First-principles data

Crystal, Symmetry, Method, Maximum local magnetic moment [Bohr magnetons], net magnetization [T], Absolute spin polarisation at the Fermi level [%]
Sc3C2, "Fddd, no. 70", GGA-PBEsol, 0.09, 0.14, 54